{"formula": "Ra24Ba4In24OSe19", "sg": "Cm", "xc": "r²SCAN+rVV10", "net magnetization [Bohr magnetons per atom]": 0.00}
{"formula": "trigonal Mg2BeAsBrCl2", "sg": "P-3m1, No. 164", "xc": "DFT (r2SCAN)", "net magnetization [Bohr magnetons per atom]": 0.00}
{"formula": "cubic BaHgS2", "sg": "Pa-3, No. 205", "xc": "r²SCAN+rVV10", "net magnetization [Bohr magnetons per atom]": 0.00}
{"formula": "monoclinic dicopper selenide (Cu2Se)", "sg": "P21/c, No. 14", "xc": "DFT (r2SCAN)", "net magnetization [Bohr magnetons per atom]": 0.00}